Calculated properties

1. Ta vacancy in a stack of monoclinic HfO2(001) between TaC(001) electrodes, in the electrode's outer plane at interface 1, at a site bonded to 5 C + 1 O, 7.5×10¹³ per cm²: r²SCAN (remark: one site in one model) minimum C–C separation across the vacancy 3.21 Å